Calculated properties

Task: estimate the PBEsol + transition-state theory with r²SCAN vibrations result for TiSi (Pnma) (stoichiometric crystal) (remark: the same calculation in r2SCAN missed its lab check on diffusion in compounds; leaves out a mechanism that could be faster; a lower path may exist).
Answer: Arrhenius activation energy at 300 °C of the net-transport (not tracer) diffusivity of Ti (along b) 5.21 eV, log10 of the net-transport (not tracer) diffusivity of Ti in cm²/s at 100 °C (along b) -70.4, log10 of the net-transport (not tracer) diffusivity of Ti in cm²/s at 300 °C (along b) -45.8 and log10 of the net-transport (not tracer) diffusivity of Ti in cm²/s at 400 °C (along b) -39.0

Task: estimate the ωB97M-V//ωB97X-D3(BJ) result for the dissociation of SiH2Cl⁻ into SiHCl⁻ and H in the gas phase (remark: not checked against measurements).
Answer: dissociation energy at 0 K 3.25 eV